First-principles data

Formula; System; measured; Functional; Remark; Result
alpha-quartz SiO₂; (0001)-plane biaxial strain: -2.4%; SiO2 (amorphous): electron mass = 0.5 m_e (film, tunnelling effective mass, thermally grown thin oxide, Fowler-Nordheim tunnelling); PW91; -; electron effective mass 0.62 m_e
WMoS₂Te₂; atomically thin sheet; -; PBE; doubtful: it includes the strain energy of another functional's geometry; formation energy -0.45 eV/atom